With r2SCAN on HSE06 geometries, we obtain for a complex of a Mg vacancy defect and Ti on the Mg site (Vac(Mg)–Ti(Mg)) in magnesium monoxide (MgO) [No. 225] (charge +1, spin 1/2, about Cs symmetry, nucleus: Ti with 6 O at 1.87 to 2.11 Å, part of the defect, 4.57 Å from the atom with the most spin) (remark: transition-metal guests' couplings missed their lab check; HSE06, which gave the structure, may spread the hole too far; in a test radical the isotropic part was over 25% off the all-electron value) an A_iso(⁴⁷Ti) of 0.01 MHz and an A_dip(⁴⁷Ti) (A∥ = A_iso + 2A_dip) of -0.04 MHz.

Calculations on Cr on the Ti site (Cr(Ti)) in rutile (titanium(IV) oxide) (charge -1, spin 3/2, about D2h symmetry, nucleus: Ti with 6 O at 1.93 to 2.02 Å, 3.54 Å from the atom with the most spin, mean of 4 alike) with DFT-HSE06 (remark: hardly checked against measurements for such a metal) yield an A_iso(⁴⁷Ti) of -0.43 MHz and an A_dip(⁴⁷Ti) (A∥ = A_iso + 2A_dip) of -0.15 MHz.

Calculations on Ti on Hf's site next to a vacancy of O in HfO2 [Pca21] (charge +1, spin 1/2, on the O site with 4 Hf at a mean 2.18 Å, about C1 symmetry, nucleus: Ti with 6 O at 1.91 to 2.30 Å, part of the defect and with the most spin) with DD-PBE0 on HSE06 geometries (remark: transition-metal guests' couplings missed their lab check; much of the isotropic part may be the PAW potential's error; the electron may be partly the host's own; the orbital term is left out, and may be large) yield an A_iso(⁴⁷Ti) of 25.2 MHz.

Calculations on a complex of Ti on the Zr site and Si on the Zr site (Ti(Zr)–Si(Zr)) in monoclinic zirconium(IV) oxide (charge +1, spin 1/2, about C1 symmetry, nucleus: Ti with 6 O at 1.81 to 2.29 Å, part of the defect, 4.85 Å from the atom with the most spin) with DFT-HSE06 (remark: transition-metal guests' couplings missed their lab check; a lower, rearranged state exists) yield an A_iso(⁴⁷Ti) of 0.09 MHz and an A_dip(⁴⁷Ti) (A∥ = A_iso + 2A_dip) of -0.07 MHz.

Calculations on Mn on Ti's site in tetragonal SrTiO3 [I4/mcm] (charge 0, spin 3/2, about C1 symmetry, nucleus: Ti with 6 O at 1.87 to 2.04 Å, 3.87 Å from the atom with the most spin, mean of 3 alike) with DD-PBE0 on HSE06 geometries (remark: hardly checked against measurements for such a metal; some of the distortion may be the host's own; its structure isn't quite that of the measured centre) yield an A_iso(⁴⁷Ti) of 0.87 MHz and an A_dip(⁴⁷Ti) (A∥ = A_iso + 2A_dip) of 0.04 MHz.

With r2SCAN on HSE06 geometries, we obtain for a complex of Ti on the Hf site and F on the O site (Ti(Hf)–F(O)) in hafnon (hafnium(IV) silicate) (charge -1, spin 1, about Cs symmetry, nucleus: Ti with 7 O at 2.11 to 2.36 Å, part of the defect and with the most spin) (remark: transition-metal guests' couplings missed their lab check; much of the isotropic part may be the PAW potential's error; the orbital term is left out, and may be large; in a test radical the isotropic part was over 25% off the all-electron value) an A_iso(⁴⁷Ti) of 22.2 MHz.

With PBEsol on HSE06 geometries, we obtain for a complex of Ti on the Si site and Si on the N site (Ti(Si)–Si(N)) in β-trisilicon tetranitride (charge 0, spin 1/2, on the N site with 3 Si at a mean 1.73 Å, about Cs symmetry, nucleus: Ti with 4 N at 2.15 to 2.52 Å and 1 Si at 2.32 Å, part of the defect and with the most spin) (remark: transition-metal guests' couplings missed their lab check; much of the isotropic part may be the PAW potential's error; the orbital term is left out, and may be large) an A_iso(⁴⁷Ti) of 30.9 MHz.

With DFT-HSE06, we obtain for a complex of Ti on the Si site and Ga on the Si site (Ti(Si)–Ga(Si)) in 4H-carborundum (4H polytype, charge 0, spin 1/2, on the hexagonal site of Si and the quasi-cubic site of Si, about Cs symmetry, nucleus: Ti with 4 C at 1.97 to 2.01 Å, part of the defect, 3.7 Å from the atom with the most spin) (remark: transition-metal guests' couplings missed their lab check; probably depends on the cell's size) an A_iso(⁴⁷Ti) of 0.27 MHz and an A_dip(⁴⁷Ti) (A∥ = A_iso + 2A_dip) of -0.08 MHz.